First-principles data

crystal; symmetry; method; remark; B/G ratio; longitudinal elastic wave velocity (vl) [km/s]; transverse elastic wave velocity vt [km/s]; Debye-averaged speed of sound [km/s]; Debye temperature TD [K]; κL,min [W/(m K)]
Zr6Ge2Si; P-62m; r2SCAN; metallic, and in good metals electrons carry most of the heat; 1.71; 5.88; 3.37; 3.75; 410; 0.95
Sn3As2Te6; #166; r2SCAN+rVV10; -; 1.53; 3.46; 2.05; 2.27; 218; 0.44
BaIn7; #123; r2SCAN; metallic, and in good metals electrons carry most of the heat; 2.97; 2.98; 1.44; 1.62; 155; 0.34
LiCrSi2O6 pyroxene; #15; r2SCAN+U; -; 1.73; 8.37; 4.79; 5.32; 730; 2.1
Hf3Pd2Zn; #99; r2SCAN; metallic, and in good metals electrons carry most of the heat; 2.82; 4.11; 2.02; 2.26; 257; 0.66
Mg2Ir3Sn; #65; r2SCAN; metallic, and in good metals electrons carry most of the heat; 1.83; 4.82; 2.71; 3.01; 361; 0.92
Zr2SeS2; #12; r2SCAN; metallic, and in good metals electrons carry most of the heat; 1.69; 5.29; 3.05; 3.38; 362; 0.82
Na(H3PO4)(HSO4); #4; r2SCAN+rVV10; -; 2.01; 4.57; 2.50; 2.79; 382; 1.1
ZnSeO4; #82; r2SCAN; -; 2.29; 2.84; 1.49; 1.67; 194; 0.49
Ba8PtSi2O14; #12; r2SCAN; -; 2.19; 4.61; 2.45; 2.74; 318; 0.80
Pd2Pt2Cu; #71; r2SCAN; metallic, and in good metals electrons carry most of the heat; 3.66; 4.36; 1.95; 2.20; 269; 0.77
TaV6Mo2; #12; r2SCAN; metallic, and in good metals electrons carry most of the heat; 3.76; 5.53; 2.45; 2.76; 339; 0.98
AgO; P21/c; r2SCAN; -; 3.80; 3.67; 1.62; 1.83; 228; 0.68
Pt2ZnGa4; #166; r2SCAN; metallic, and in good metals electrons carry most of the heat; 4.90; 2.90; 1.16; 1.31; 150; 0.43
C4H9Br2NO2Pb2; #2; r2SCAN+rVV10; -; 2.61; 2.42; 1.22; 1.37; 174; 0.49
HfRuGe; P-62m; r2SCAN; metallic, and in good metals electrons carry most of the heat; 2.00; 5.30; 2.90; 3.24; 381; 0.97
CsGdHgSe3; #63; r2SCAN+rVV10; -; 1.55; 2.81; 1.66; 1.84; 174; 0.34
InSb4Te7; #164; r2SCAN+rVV10; metallic, and in good metals electrons carry most of the heat; 1.99; 2.95; 1.62; 1.81; 169; 0.34
CdZn3Se4; #215; r2SCAN; -; 2.47; 4.19; 2.15; 2.41; 248; 0.57
C20H12Cl4N2O2; #2; r2SCAN+rVV10; -; 1.82; 3.85; 2.17; 2.41; 319; 0.90
TaNb4Si3; #140; r2SCAN; metallic, and in good metals electrons carry most of the heat; 1.78; 6.59; 3.74; 4.15; 491; 1.2
Ba3OS2; P-3m1; r2SCAN+rVV10; -; 2.14; 4.22; 2.27; 2.53; 247; 0.53
NiMnO2(OH); #36; r2SCAN+U; -; 2.09; 7.00; 3.78; 4.22; 600; 1.8
SrYIn2; #123; r2SCAN; metallic, and in good metals electrons carry most of the heat; 1.96; 3.56; 1.96; 2.18; 210; 0.43